{"compound": "H-terminated Si(110) (one H per surface Si atom)", "system": "etch step (*Si)SiF3 + H2O(g) → *SiH + SiF3(OH)(g) (H2O breaking the last Si-Si back bond; once the site has reacted with 2 HF), 1.25 nm² surface cell", "method": "HSE06-D3(BJ)//r²SCAN+rVV10 with a CCSD(T) cluster correction", "remark": "r2SCAN+rVV10 missed its lab check on barriers; may include the relief of strain in an etched pit", "energy barrier for the back reaction from the adsorbed product complex [eV]": 3.71}
{"compound": "α-quartz SiO2(0001) with a geminal silanol density of 9.7 × 10^14 OH/cm²", "system": "etch step (*O)2Si(OH)2 + HF(g) + HF(g) → (*O)SiF(OH)2 + *OH + HF(g) (HF breaking the Si-O back bond, with a second HF as the proton's relay), 1.44 nm² surface cell", "method": "RPBE//r²SCAN+rVV10", "remark": "r2SCAN+rVV10 missed its lab check on barriers; a higher saddle may lie on the way; a lower path may exist; the saddle covers only a later part of the step; the saddle covers only part of the step", "energy barrier of the back reaction from the adsorbed products [eV]": 0.51}
{"compound": "otherwise H-passivated Si(001)-2×1 surface", "system": "reaction Ge2H6(g) → GeH3* + GeH3* (dissociative adsorption; GeH3 goes to the Si atom and GeH3 to the Ge atom) at the two atoms of one dimer (bare Si and bare Ge), 2.36 nm² surface cell", "method": "RPBE//r²SCAN+rVV10", "remark": "r2SCAN+rVV10 missed its lab check on barriers; a lower path may exist; other bonds change too; the product isn't quite the equation's", "backward reaction barrier [eV]": 1.05}
{"compound": "threefold-coordinated As with a dangling bond (bonded to one Al, one Ga and one In) near the interface of Al2O3 on As-terminated (001) In0.5Ga0.5As", "system": "1.1 Å into the In0.5Ga0.5As from interface 1, the upper As-terminated (001) face of In0.5Ga0.5As against Al2O3, total charge +1, reaction: As-H → bare As + H in a nearby bond", "method": "r²SCAN", "remark": "one path at one site in one model; the bonds that change differ from those named; may include a change elsewhere in the stack; not checked against measurements", "activation energy for the reverse reaction, E_a,r [eV]": 0.60}
{"compound": "hydroxylated monoclinic HfO2(-111), with 2.3 terminal OH and 2.3 bridging OH per nm²", "system": "etch step *Hf + *OH + HCl(g) → *Hf-Cl + H2O(g) (HCl turning OH into H2O), 1.31 nm² cell", "method": "HSE06-D3(BJ)//r²SCAN+rVV10", "remark": "not checked against measurements; a barrierless path may exist; a lower path may exist; other bonds change too", "energy barrier of the back reaction from the adsorbed products [eV]": 0.90}
{"compound": "silicon dangling bond back-bonded to one oxygen and two germanium atoms near the interface of HfO2/SiO2 on Si0.75Ge0.25(001) biaxially strained to match silicon", "system": "0.4 Å into the Si0.75Ge0.25 from interface 4, the lower (001) face of Si0.75Ge0.25 against SiO2, total charge 0, reaction: among the atoms of Si-Cl + H2O, a step that breaks Si-Cl and forms Si-O, Hf-Cl and Cl-H", "method": "HSE", "remark": "one path at one site in one model; a more direct path may be much lower; not checked against measurements", "activation energy for the reverse reaction, E_a,r [eV]": 1.42}
{"compound": "otherwise Cl-passivated Ge(001)-2×1 surface", "system": "reaction BH3(g) → BH2* + H* (dissociative adsorption) at the two atoms of one dimer (bare Ge and bare Ge), 2.56 nm² surface cell", "method": "r²SCAN+rVV10", "remark": "this method missed its lab check on barriers; other bonds change too", "backward reaction barrier [eV]": 0.28}
{"compound": "GaN(0001), with OH on three in four of the top Ga atoms and H2O on the rest", "system": "etch step *Ga + *OH + HF(g) → *Ga-F + H2O(g) (HF turning OH into H2O), 1.05 nm² cell", "method": "r²SCAN+rVV10", "remark": "not checked against measurements; a higher saddle may lie on the way; the polar slab has an unscreened field; the saddle covers only a later part of the step; the saddle covers only part of the step; the surface is metastable, as it has a lower form", "energy barrier of the back reaction from the adsorbed products [eV]": 0.14}
{"compound": "clean β-Si3N4(0001)", "system": "reaction Hf(NMe2)4 → Hf(NMe2)3* + NMe2* (dissociative adsorption), 1.50 nm² surface cell", "method": "HSE06-D3(BJ)//r²SCAN+rVV10", "remark": "r2SCAN+rVV10 missed its lab check on barriers; a higher saddle may lie on the way; other bonds change too; the saddle may be that of another motion", "backward reaction barrier [eV]": 0.57}
{"compound": "a Si dangling bond (backed by three O) near the interface of SiO2 on the polar faces of 4H-SiC", "system": "4.6 Å into the amorphous SiO2 from interface 1, the Si face, (0001), of 4H-SiC against SiO2, total charge 0, reaction: Si-Cl + H2O → Si-OH + HCl", "method": "HISS", "remark": "one path at one site in one model; the bonds that change differ from those named; an end point may not be fully relaxed; the path dips below its end; the products have a lower arrangement; not checked against measurements", "activation energy for the reverse reaction, E_a,r [eV]": 1.37, "reaction energy (negative = exothermic) [eV]": 0.04}
{"compound": "regular Si-O bond near the boundary between an amorphous SiO2 layer and its amorphous InGaZnO4 underlayer (model 2)", "system": "2.1 Å into the amorphous SiO2 from interface 1, total charge 0, reaction: Si-O + H2 → Si-H + H-O", "method": "r²SCAN", "remark": "one path at one site in one model; may include a change elsewhere in the stack; not checked against measurements", "activation energy for the reverse reaction, E_a,r [eV]": 0.95}
{"compound": "an N vacancy near the interface of Al2O3 on GaN(0001)", "system": "0.9 Å into the GaN from interface 2, the N face, (000-1), of GaN against Al2O3, total charge +2, reaction: H in the N vacancy → the vacancy + H on a nearby anion", "method": "HSE", "remark": "one path at one site in one model; the products have a lower arrangement; not checked against measurements", "activation energy for the reverse reaction, E_a,r [eV]": 0.41, "reaction energy (negative = exothermic) [eV]": 1.58}
{"compound": "non-defect Si-O bond near the interface of a-SiO2 covered by a-ZrO2", "system": "1.4 Å into the amorphous SiO2 from interface 1, total charge 0, reaction: Si-O + H2 → Si-H + H-O", "method": "RPBE", "remark": "one path at one site in one model; the products have a lower arrangement; not checked against measurements", "activation energy for the reverse reaction, E_a,r [eV]": 1.09, "reaction energy (negative = exothermic) [eV]": 2.78}
{"compound": "oxygen vacancy near the a-Al2O3/a-InGa3Zn2O8 interface", "system": "5.2 Å into the amorphous Al2O3 from interface 1, total charge +2, reaction: H in the O vacancy + H on a nearby anion → the vacancy + H2", "method": "HISS", "remark": "one path at one site in one model; the H2 is bound to the site; the products have a lower arrangement; not checked against measurements", "activation energy for the reverse reaction, E_a,r [eV]": 0.08}
{"compound": "AlN(0001) 2×2 (N adatoms, H-covered)", "system": "reaction SiH4(g) + H* → SiH3* + H2(g) (exchange with a surface group; the molecule's H atom bonds to the surface group's H atom, and the rest of the molecule stays on the surface) at a surface N adatom, 1.00 nm² surface cell", "method": "r²SCAN+rVV10", "remark": "not checked against measurements; the product isn't quite the equation's", "reverse barrier height with respect to the products in their adsorbed state [eV]": 0.14}
{"compound": "a Si dangling bond (backed by two O and one Si) near the interface of SiO2 on Si(001) (model 2)", "system": "0.9 Å into the amorphous SiO2 from interface 1, total charge 0, reaction: Si-H + H2O → Si-OH + H2", "method": "r²SCAN", "remark": "one path at one site in one model; the products have a lower arrangement; not checked against measurements", "activation energy for the reverse reaction, E_a,r [eV]": 1.42, "reaction energy (negative = exothermic) [eV]": 0.05}